DFT results

Compound & Case & Functional & Mean internuclear distance r of the bonds taking part in the stretch [Å] \\
\hline
α-cristobalite SiO2(101) with 4.9 single silanols per nm² & band of the Si-O stretch of OH bonded to Si (mixed with the bend of OH bonded to Si; motion of the slab's own bonds; the higher in wavenumber of 2 such; one mode per cell) at the reacting site before the step O-MoOCl3* + H2S → O-MoOCl2(SH)* + HCl (earlier: MoOCl4 binds at O-H and loses Cl as HCl), 1.6 nm² cell & rev-vdW-DF2 & 1.645 \\